When the lanthanum copper germanide LaCu₂Ge₂ in I4/mmm, No. 139 is calculated with DFT (PBE), the lattice parameter a is 4.240 Å and the lattice parameter c is 10.22 Å. As measured, LaCu2Ge2 (I4/mmm) has a = 4.265, c = 10.17 Å (CeAl2Ga2 type).